First-principles data

When tetragonal Br2 Cl4 Cs2 Mo1 in I4/mmm is calculated with HSE, the average volume per atom is 34.6 A^3/atom.